Crystal & System & Functional & Remark & Diffuse scattering fraction 1 - p (0 for specular scattering) & one surface's contribution to (ρ − ρ$_{0}$)d in a thick film, averaged over all current directions [μΩ cm nm] & Thickness-normalized surface resistivity contribution, Δρ·t per surface, thick film, [1$\bar{1}$0] current direction [μΩ cm nm] & Thickness-normalized surface resistivity contribution, Δρ·t per surface, thick film, [001] current direction [μΩ cm nm] \\
\hline
fluorite PtAl2(110) under a thin melt-quenched Al2O3 layer & film areal density 51×10¹⁴ cm⁻², averaged over 2 structural models, A = 148 Å² & LAK + Boltzmann transport & the same calculation in r2SCAN missed its lab check on pure metals; a learned potential made the layer & 0.891 & 12.97 & 12.35 & 13.59 \\